DFT results

Compound; System; Functional; Relative energy E_rel of the second-lowest vs. the lowest electronic configuration found at 0.3 Å [eV]; Relative energy E_rel of the second-lowest vs. the lowest electronic configuration found at 0.8 Å [eV]; Relative energy E_rel of the second-lowest vs. the lowest electronic configuration found at 0.9 Å [eV]; Relative energy E_rel of the second-lowest vs. the lowest electronic configuration found at 1 Å [eV]; Relative energy E_rel of the second-lowest vs. the lowest electronic configuration found at 1.1 Å [eV]; Relative energy E_rel of the second-lowest vs. the lowest electronic configuration found at 1.2 Å [eV]
an isolated pair of neutral P and Ag atoms; lowest electronic state found; scalar-relativistic r²SCAN; 0.47; 0.25; 0.92; 0.28; 0.27; 0.64